compound  case  functional  result
Ge(111), with one H on each top Ge atom  recoil ejection of H from the surface, kick along the outward normal to the H atom, which has 1 H-Ge bond to the surface and is outermost, 1.25 nm² cell at 0 K, one trajectory after a recoil of 3.255 eV  r²SCAN molecular dynamics  H rise (t = 2.29 fs) 0.53 angstrom; H rise (t = 5.38 fs) 1.05 angstrom; H rise (t = 10.11 fs) 1.57 angstrom; H rise (t = 15.75 fs) 2.01 angstrom
H-terminated Si0.5Ge0.5(100)-(2×1) (one H per dimer atom) after addition of 4.9 HCl per nm²  recoil ejection of H from the surface, T = 0 K, cell area A = 1.22 nm², E_recoil = 3.443 eV, outward and ⊥ surface, H bound to 1 surface Ge, height −1.98 Å relative to the topmost atom, single trajectory  r²SCAN molecular dynamics  H rise (t = 2.22 fs) 0.53 angstrom; H rise (t = 5.2 fs) 1.05 angstrom; H rise (t = 9.7 fs) 1.54 angstrom; H rise (t = 15.96 fs) 2.02 angstrom; H rise (t = 25.19 fs) 2.58 angstrom; H rise (t = 33.93 fs) 3.08 angstrom
Si(111) with one H on every top Si atom and 6.9 per nm² of further H added  recoil ejection of H from the surface, outermost H atom with 1 H-Si bond to the surface, 4.243 eV recoil along the outward surface normal, 1.15 nm² cell, 0 K, single trajectory  r²SCAN molecular dynamics  H rise (t = 1.94 fs) 0.54 angstrom; H rise (t = 4.16 fs) 1.06 angstrom; H rise (t = 7.02 fs) 1.55 angstrom; H rise (t = 11.61 fs) 2.04 angstrom; H rise (t = 20.76 fs) 2.52 angstrom